Computed values

Calculations on [WO(O2)2(OH)2]²⁻ in aqueous solution (distorted pentagonal bipyramidal, singlet, ligand bound by 4 O; ligand, in any protonation state: peroxide) with ωB97M-V/SMD//B3LYP-D4 with no outer waters yield a net atomic charge of tungsten from intrinsic atomic orbitals of 2.05 e, a mean IAO partial charge per coordinated O2 of -1.05 e, an IAO group charge averaged over the hydroxide ligands of -0.60 e, an intrinsic atomic orbital (IAO) partial charge of the oxo ligand of -0.76 e and a net atomic charge of the most positive H from IAO population analysis of 0.383 e. With ωB97M-V/SMD//B3LYP-D4 with no outer waters, we obtain for [WO2(OH)2(H2O)2](aq) (distorted coordination octahedron, total spin 0) a net atomic charge of tungsten from intrinsic atomic orbitals of 2.06 e, an avg. O(oxo) IAO charge of -0.73 e, an IAO group charge averaged over the hydroxide ligands of -0.44 e, a ⟨q_IAO⟩ of the H₂O ligands of 0.14 e and a net atomic charge of the most positive H from IAO population analysis of 0.435 e. With ωB97M-V/SMD//B3LYP-D4 with no outer waters, we obtain for [WOF6]²⁻ in aqueous solution (PBPY-7, singlet) a net atomic charge of tungsten from intrinsic atomic orbitals of 2.35 e, a mean IAO partial charge on the F ligands of -0.61 e and an intrinsic atomic orbital (IAO) partial charge of the oxo ligand of -0.68 e. Calculations on aqueous [WO2(C6H6O7)(OH)]⁻ (distorted octahedral, singlet, ligand bound by 1 alcohol O and 2 carboxyl O, protonated at carboxyl O ×2; ligand, in any protonation state: citrate) with ωB97M-V/SMD//B3LYP-D4 with no outer waters yield a net atomic charge of tungsten from intrinsic atomic orbitals of 2.04 e, an intrinsic atomic orbital charge on the citrate ligand of -1.12 e, an avg. O(oxo) IAO charge of -0.75 e, an IAO charge on the hydroxide ligand of -0.42 e and a net atomic charge of the most positive H from IAO population analysis of 0.438 e. Calculations on [WO2(C3H2O4)(OH)2]²⁻ in aqueous solution (distorted octahedral, singlet, ligand bound by 2 carboxyl O; ligand, in any protonation state: malonate) with ωB97M-V/SMD//B3LYP-D4 with no outer waters yield a net atomic charge of tungsten from intrinsic atomic orbitals of 2.04 e, an intrinsic atomic orbital charge on the malonate ligand of -1.53 e, an avg. O(oxo) IAO charge of -0.77 e, an IAO group charge averaged over the hydroxide ligands of -0.48 e and a net atomic charge of the most positive H from IAO population analysis of 0.395 e. With ωB97M-V/SMD//B3LYP-D4 with no outer waters, we obtain for aqueous [WO2F3(OH)]²⁻ (distorted octahedral, singlet) a net atomic charge of tungsten from intrinsic atomic orbitals of 2.15 e, a mean IAO partial charge on the F ligands of -0.68 e, an IAO charge on the hydroxide ligand of -0.49 e, an avg. O(oxo) IAO charge of -0.82 e and a net atomic charge of the most positive H from IAO population analysis of 0.395 e. Calculations on aqueous [WO(O2)3]²⁻ (roughly pentagonal bipyramidal, singlet, ligand bound by 6 O; ligand, in any protonation state: peroxide) with ωB97M-V/SMD//B3LYP-D4 with no outer waters yield a net atomic charge of tungsten from intrinsic atomic orbitals of 2.05 e, a mean IAO partial charge per coordinated O2 of -1.09 e and an intrinsic atomic orbital (IAO) partial charge of the oxo ligand of -0.78 e. With ωB97M-V/SMD//B3LYP-D4 with no outer waters, we obtain for [WO2(C2H4NO2)(C2H5NO2)(OH)](aq) (distorted octahedral, singlet, ligand bound by 1 amine N and 2 carboxyl O, protonated at amine N; ligand, in any protonation state: glycinate) a net atomic charge of tungsten from intrinsic atomic orbitals of 2.03 e, an intrinsic atomic orbital (IAO) charge of the C2H4NO2 ligand of -0.41 e, an intrinsic atomic orbital (IAO) charge of the C2H5NO2 ligand of 0.24 e, an IAO charge on the hydroxide ligand of -0.41 e, an avg. O(oxo) IAO charge of -0.73 e and a net atomic charge of the most positive H from IAO population analysis of 0.411 e. Calculations on [WO2(HPO4)(OH)(H2O)2]⁻(aq) (distorted octahedral, singlet, ligand bound by 1 phosphoryl O, protonated at phosphoryl O; ligand, in any protonation state: phosphate) with ωB97M-V/SMD//B3LYP-D4 with no outer waters yield a net atomic charge of tungsten from intrinsic atomic orbitals of 2.05 e, an intrinsic atomic orbital (IAO) charge of the HPO4 ligand of -1.35 e, an avg. O(oxo) IAO charge of -0.72 e, a ⟨q_IAO⟩ of the H₂O ligands of 0.08 e, an IAO charge on the hydroxide ligand of -0.42 e and a net atomic charge of the most positive H from IAO population analysis of 0.431 e. Calculations on [WO(OH)4(H2O)]⁻(aq) (distorted O_h, 2S+1 = 2) with ωB97M-V/SMD//B3LYP-D4 with no outer waters yield a net atomic charge of tungsten from intrinsic atomic orbitals of 1.89 e, an IAO group charge averaged over the hydroxide ligands of -0.54 e, an OH2 ligand group charge from intrinsic atomic orbital analysis of 0.06 e, an intrinsic atomic orbital (IAO) partial charge of the oxo ligand of -0.78 e, a net atomic charge of the most positive H from IAO population analysis of 0.415 e and a W atomic spin density of 0.96.